DFT results

## intermetallic La$_2$Ru$_3$CoGa$_4$ [P$\bar{4}$m2, no. 115]
r2SCAN results
atomic volume: 18.4 Å^3/atom